Formula & Space group & Method & HSE06 direct–fundamental gap difference including SOC [eV] & Spin–orbit lowering of the HSE06 gap E$_g$ [eV] \\
\hline
stannous selenide & I4mm & HSE06 with spin-orbit coupling & 0.00 & 0.19 \\
Tl$_8$S$_3$Cl$_2$ & C2/m & HSE06 with spin-orbit coupling & 0.05 & 0.08 \\
AgCsGeF$_6$ & P312 & HSE06 with spin-orbit coupling & 0.00 & 0.12 \\
enstatite (magnesium metasilicate) & - & HSE06 with spin-orbit coupling & 0.00 & 0.00 \\
foordite tin niobate & - & HSE06 with spin-orbit coupling & 0.13 & 0.01 \\
Mg$_2$Cs$_2$Te$_3$ & C2/m & HSE06 with spin-orbit coupling & 0.05 & 0.09 \\
PbLi$_3$KO$_4$ & P$\bar{1}$ & HSE06 with spin-orbit coupling & 0.09 & -0.01 \\
CsCrO3F & Cc & HSE06 with spin-orbit coupling & 0.00 & 0.00 \\